Calculated properties

1. tungsten monocarbide (WC) in P6̄m2, free-standing 0.71 nm thick (0001) film, 5 atomic planes, both outermost planes W, [112̄0] transport at 300 K: RPBE on rescaled r2SCAN geometries (remark: not checked against measurements) ballistic conductance per unit width at E − EF = -0.2 eV 5.80 G₀/nm, ballistic conductance per unit width at E − EF = -0.1 eV 5.44 G₀/nm, ballistic conductance per unit width at E − EF = +0.1 eV 4.84 G₀/nm, ballistic conductance per unit width at E − EF = +0.2 eV 4.51 G₀/nm